Compound  Case  Method  Remark  Transition-state destabilization relative to the clean surface, both energies referenced to the gas (positive = less stable) [eV]
the reaction TiI4* + H* → TiI3* + HI* on Al-terminated Al3Ti(110) precovered with 17.1 H per nm²  1.4 nm² cell  RPBE//rev-vdW-DF2  the surface itself rearranges; the layer rearranges into a higher form than its reference, and a lower one may exist; close to its periodic image, so may depend on the cell's size; the search may have missed a lower arrangement of the layer; the clean surface's value is doubtful  1.29